GaTeI<sub>7</sub> (#7) by r²SCAN+rVV10 → nearest-neighbour bond length d(Ga–I) 2.55 Å, nearest-neighbour bond length d(Te–I) 2.73 Å
AgRuSr<sub>2</sub>N (#123) by r²SCAN → nearest-neighbour bond length d(Ru–N) 1.89 Å, nearest-neighbour bond length d(Sr–N) 2.71 Å, nearest-neighbour bond length d(Sr–Ag) 3.31 Å
ThPbLi<sub>2</sub>Se<sub>4</sub> (#10) by r²SCAN+rVV10 → nearest-neighbour bond length d(Li–Se) 2.81 Å, nearest-neighbour bond length d(Th–Se) 2.87 Å, nearest-neighbour bond length d(Pb–Se) 3.02 Å
HfTi2NiPd3As4 (Pm) by r²SCAN → nearest-neighbour bond length d(Ni–As) 2.40 Å, nearest-neighbour bond length d(Pd–As) 2.43 Å, nearest-neighbour bond length d(Ti–As) 2.49 Å, nearest-neighbour bond length d(Hf–As) 2.68 Å
Ga<sub>3</sub>U (#221) by r²SCAN → nearest-neighbour bond length d(U–Ga) 3.01 Å
C15H14BrNO2 (P-1) by r²SCAN+rVV10 → nearest-neighbour bond length d(H–N) 1.02 Å, nearest-neighbour bond length d(C–H) 1.08 Å, nearest-neighbour bond length d(C–O) 1.23 Å, smallest carbon–carbon separation d<sub>min</sub> 1.39 Å, nearest-neighbour bond length d(C–Br) 1.90 Å
L10 PtCr by r²SCAN → nearest-neighbour bond length d(Cr–Pt) 2.72 Å
Ga<sub>4</sub>Ti<sub>2</sub>Lu (#139) by r²SCAN → smallest gallium–gallium separation d<sub>min</sub> 2.59 Å, smallest titanium–titanium separation d<sub>min</sub> 2.76 Å, nearest-neighbour bond length d(Lu–Ga) 2.85 Å
Cu<sub>2</sub>Y<sub>3</sub>Ge<sub>4</sub> (#12) by r²SCAN → nearest-neighbour bond length d(Cu–Ge) 2.31 Å, nearest-neighbour bond length d(Y–Cu) 3.03 Å, nearest-neighbour bond length d(Y–Ge) 3.05 Å
Y<sub>6</sub>C<sub>3</sub>OS<sub>2</sub> (#12) by r²SCAN → nearest-neighbour bond length d(Y–C) 2.45 Å, nearest-neighbour bond length d(Y–O) 2.65 Å, nearest-neighbour bond length d(Y–S) 2.74 Å
Al<sub>3</sub>AgSc<sub>3</sub>Si<sub>2</sub> (#189) by r²SCAN → nearest-neighbour bond length d(Al–Si) 2.55 Å, nearest-neighbour bond length d(Ag–Al) 2.63 Å, nearest-neighbour bond length d(Sc–Ag) 2.81 Å
HfTiMoCo (F-43m) by r²SCAN → nearest-neighbour bond length d(Hf–Mo) 2.72 Å, nearest-neighbour bond length d(Ti–Co) 2.72 Å